Formula & Symmetry & System & Theory & Remark & Result \\
\hline
Bi$_{2}$SbTe$_{3}$ & P3m1 & neutral vacant Bi site (site 2 of 4), 36 atoms per supercell, pure elements as reference & PET-OMat-S+D3(BJ) (machine-learned potential) & - & formation energy E$_{f}$ 1.17 eV \\
LiAl$_{3}$ & - & slab cut parallel to the (111) plane, approx. thickness 12 Å, Mg instead of the outermost Al & PBE+D3 & doubtful & electronic DOS in a window of about ±0.2 eV centered on the Fermi energy 0.341 states/eV per atom \\
Ta$_{2}$C & - & slab cut parallel to the (10$\bar{1}$0) plane, approx. thickness 8 Å, Nb instead of the outermost Ta & GGA-PBE & - & theoretical band-gap energy 0.00 eV \\
RuNiAl$_{3}$ (110) surface & I4mm & 4.3-Å-thick slab & GGA-PBEsol & - & mean nearest-neighbor separation 2.449 Å; slab thickness between the outermost nuclei 2.344 Å; minimum nearest-neighbour distance 2.411 Å \\
Al$_{3}$PAs$_{2}$ (11$\bar{2}$0) surface & P3m1 & 10.0-Å-thick slab & GGA-PBE & - & mean nearest-neighbor separation 2.408 Å; slab thickness between the outermost nuclei 8.561 Å; minimum nearest-neighbour distance 2.330 Å \\
bcc Fe (111) surface & Im$\bar{3}$m & 4.0-Å-thick slab & GGA-PBEsol & - & net magnetic moment μ 2.66 μB/atom \\
ZrSiC$_{2}$ & R3m & substitutional Al on the Si site, on 1 of 7 sublattice sites & r2SCAN+SOC & doubtful: it includes the strain energy of another functional's geometry & substitution energy E$_{sub}$ 0.68 eV \\
Ta$_{6}$In$_{5}$ & P6$_{3}$/mmc & - & SevenNet-0 (machine-learned potential) & - & E$_{f}$ 0.19 eV/atom \\
L1₀-ordered AgAu (101) surface & - & 9.6-Å-thick slab & GGA-PBE & - & electronic DOS in a window of about ±0.2 eV centered on the Fermi energy 0.312 states/eV per atom \\
VFeB$_{2}$ & Amm2 & - & GGA-PBE & - & polycrystalline Poisson's ratio ν (Hill average) 0.210; v$_{L}$ (polycrystal) 9.156 km s⁻¹; polycrystalline transverse sound velocity 5.550 km s⁻¹; θ$_{D}$^el 890.7 K \\
Pb$_{4}$HfZrTi$_{2}$O$_{12}$ & Imm2 & - & GGA-PBE & - & hole effective mass (harmonic mean over directions) 0.597 m_0; E$_{mix}$ (ref. Pb$_{2}$ZrTiO$_{6}$ and Pb$_{2}$HfTiO$_{6}$, both Amm2) 0.351 meV per atom \\
ZnGaPS (11$\bar{2}$0) surface & R3m & 3.8-Å-thick slab & GGA-PBE & - & electron affinity (EA) 3.30 eV \\
LaFeSi & P4/nmm & Mn substituting for Fe, 1 in 8 & GGA-PBEsol & - & electronic DOS in a window of about ±0.4 eV centered on the Fermi energy 0.879 states/eV per atom; spin polarization near the Fermi level -12.25 %; M$_{tot}$ per cell 2.096 Bohr magnetons; largest atomic spin magnetic moment 1.518 Bohr magnetons \\
ordered Sn$_{0.5}$Si$_{0.5}$C & P6$_{3}$mc & - & HSE06@PBE & - & theoretical min. direct gap 3.062 eV \\
Sb2Se2Te & R3m & P substituting for Te, 1 in 7 & PBE+D3(BJ) & - & substitution energy E$_{sub}$ 0.93 eV \\
Cd$_{9}$Zn$_{2}$HgS$_{12}$ & Cm & - & DFT-LDA & doubtful: it includes the strain energy of another functional's geometry & E$_{mix}$ (ref. Cd$_{3}$ZnS$_{4}$ and Cd$_{3}$HgS$_{4}$, both Cm) -3.873 meV per atom \\